Crystal & Case & Method & Remark & Result \\
\hline
a-InGaZnO4 at a low density of 4.75 g/cm³ & O atom (of a hydroxyl; neighbours Zn at 2.11 Å (which has 4 O), In at 2.24 Å (5 O), Zn at 2.25 Å (4 O); H at 0.975 Å; 0.98 Å from the defect) at interstitial H (charge +1; as a hydroxyl; nearest metals Zn at 2.4 Å, Zn at 2.4 Å, Ga at 2.7 Å, In at 2.9 Å and Zn at 3.4 Å), 1 eV line broadening, absolute energy scale set by the measured peak of ZnO & LAK with a full core hole on r²SCAN geometries & not checked against measurements; a learned potential made the glass & σ_peak (O K-edge absorption, 1st of 3 peaks) 1.29 Mb; σ_peak (O K-edge, 2nd of 3 peaks) 0.94 Mb; oxygen K-edge X-ray absorption cross section at peak 3 of 3 0.66 Mb \\
amorphous InGaZnO_x (In/Ga/Zn molar ratio 1/1/4) & O atom (neighbours Ga at 1.83 Å (which has 4 O), Zn at 1.98 Å (4 O), In at 2.14 Å (5 O)), melt-quench model no. 3, without defects, 1 eV smearing, energy calibration from the experimental ZnO peak position & LAK with a full core hole on r²SCAN geometries & not checked against measurements; a learned potential made the glass & σ_peak (O K-edge absorption, 1st of 5 peaks) 0.92 Mb; σ_peak (O K-edge, 2nd of 5 peaks) 0.98 Mb; oxygen K-edge X-ray absorption cross section at peak 3 of 5 0.82 Mb; photoabsorption cross-section σ at O K-edge peak 4 of 5 0.43 Mb; photoabsorption cross-section σ at O K-edge peak 5 of 5 0.44 Mb \\
amorphous InGaZnO_x (In/Ga/Zn molar ratio 1/1/2) & O atom (neighbours Ga at 1.88 Å (which has 4 O), In at 2.06 Å (5 O), In at 2.19 Å (6 O)), melt-quench model no. 2, without defects, 1 eV smearing, energy calibration from the experimental ZnO peak position & LAK with a full core hole on r²SCAN geometries & not checked against measurements; a learned potential made the glass & σ_peak (O K-edge absorption, 1st of 2 peaks) 1.14 Mb; σ_peak (O K-edge, 2nd of 2 peaks) 0.78 Mb \\
amorphous InGaZnO_x (In/Ga/Zn molar ratio 2/1/2) & O atom (neighbours Zn at 1.95 Å (which has 4 O), In at 2.09 Å (6 O), In at 2.16 Å (6 O), In at 2.26 Å (6 O)), melt-quench model no. 2, without defects, 1 eV smearing, energy calibration from the experimental ZnO peak position & LAK with a full core hole on r²SCAN geometries & not checked against measurements; a learned potential made the glass & σ_peak (O K-edge absorption, 1st of 2 peaks) 1.02 Mb; σ_peak (O K-edge, 2nd of 2 peaks) 0.85 Mb \\
amorphous InGaZnO_x (In/Ga/Zn molar ratio 2/1/1) & O atom (neighbours Zn at 1.96 Å (which has 4 O), In at 2.10 Å (6 O), In at 2.12 Å (5 O), In at 2.30 Å (6 O)), melt-quench model no. 4, without defects, 1 eV smearing, energy calibration from the experimental ZnO peak position & r²SCAN with a full core hole & not checked against measurements; a learned potential made the glass & σ_peak (O K-edge absorption, 1st of 2 peaks) 0.98 Mb; σ_peak (O K-edge, 2nd of 2 peaks) 0.88 Mb \\
amorphous InGaZnO_x (In/Ga/Zn molar ratio 5/1/6) & O atom (neighbours Ga at 1.83 Å (which has 4 O), Zn at 2.05 Å (4 O), Zn at 2.08 Å (5 O), In at 2.25 Å (6 O)), melt-quench model no. 2, without defects, 1 eV smearing, energy calibration from the experimental ZnO peak position & LAK with a full core hole on r²SCAN geometries & not checked against measurements; a learned potential made the glass & σ_peak (O K-edge absorption, 1st of 2 peaks) 0.99 Mb; σ_peak (O K-edge, 2nd of 2 peaks) 1.06 Mb \\